Calculated properties

* cadmium mercury sulfide (CdHgS2) in I-42d, gallium-for-cadmium substitution (Ga_Cd), 1 in 8: mTASK computed widest gap in the density of states around EF 1.449 eV, computed E_LUMO − E_HOMO 0.000 eV